formula & space group & method & result \\
\hline
Nb-Mn-Co-Ir compound NbMnCoIr & Pmmm, #47 & r2SCAN meta-GGA & unsigned on-site spin magnetic moment (Mn, w/ SOC) 3.77 μ_B; unsigned on-site spin magnetic moment (Co, w/ SOC) 1.71 μ_B; unsigned on-site spin magnetic moment (Ir, w/ SOC) 0.37 μ_B; total spin magnetic moment with spin-orbit coupling 5.70 μB per formula unit \\
(NH4)3KCu2Cl8·4H2O & P-4, #81 & r2SCAN+rVV10 & magnetization 0.053 T \\
Zn2CoWO6 & R3 & r2SCAN+U & ∂E_g/∂p -24.8 meV/GPa; calculated change in band gap per unit volumetric strain 4.04 eV; calculated hydrostatic deformation potential of the lowest direct gap (dE/d ln V) 3.90 eV; log-log slope of magnetic moment versus volume 0.06; hydrostatic bulk modulus 162 GPa \\
Ta-V-W-Mo compound TaVW4Mo2 & P-4m2, #115 & r2SCAN meta-GGA & volume 15.7 Å3/atom \\
ZnSO4 & F-43m & r2SCAN meta-GGA & conduction-band density-of-states effective mass 0.53 m0; 300 K effective density of conduction-band states N_C 9.6e+18 per cm³; energy separation between the two lowest conduction bands 2.68 eV; energy offset between the first and second valence bands 0.00 eV \\
Rb5AsSe4Cl2 & Amm2, #38 & r2SCAN+rVV10 & average net Bader charge per Rb atom 0.83 e; average net Bader charge per As atom 0.71 e; average net Bader charge per Se atom -0.78 e; average net Bader charge per Cl atom -0.86 e \\
La5Ru3Ge2 & I213 & r2SCAN meta-GGA & modulus of rigidity (G) 24.3 GPa; Young modulus 66.1 GPa; lateral contraction ratio ν 0.36; theoretical density 7.85 g cm⁻³; hydrostatic bulk modulus 79.0 GPa; universal anisotropy index A^U 0.27 \\
ordered Cr3Ga0.5Al0.5 & Pm-3, #200 & r2SCAN meta-GGA & average net Bader charge per Cr atom 0.10 e; average net Bader charge per Ga atom -0.79 e; average net Bader charge per Al atom 0.16 e \\
Sr-La-Pd compound SrLaPd2 & P21/m, #11 & r2SCAN meta-GGA & heat of formation -0.75 eV per atom \\
RbBiSe2 (rubidium bismuth selenide) & R-3m, #166 & r2SCAN+rVV10 & energy offset between the first and second valence bands 0.37 eV \\
Eu2MgH6 (europium magnesium hydride) & P-3m1, #164 & r2SCAN + spin-orbit coupling & magnetization due to electron spin 1.60 T \\
Ca-La-Zn compound Ca3LaZn4 & P4/mmm, #123 & r2SCAN meta-GGA & principal EFG component V_zz at the La site -2.94 ×10²¹ V/m²; EFG asymmetry parameter η at the La site 0.00; La quadrupolar coupling constant C_Q (absolute value) 14.6 MHz; highest nuclear quadrupole resonance frequency of lanthanum 3.13 MHz \\